compound & system & method & remark & reactive adsorption energy from the gas (negative if exothermic) [eV] \\
\hline
SiH$_2$Cl$_2$ on fluorinated anatase TiO$_2$(001) with on-top F at 4.7 nm⁻² & coverage 0.78 per nm², reacted: split into SiH2Cl (on O and Ti) and Cl (on Ti), 1 Si-Cl bond opened & HSE06-D3//r²SCAN+rVV10 & not checked against measurements; the real surface's reconstruction is left out; other products may be lower & -0.90 \\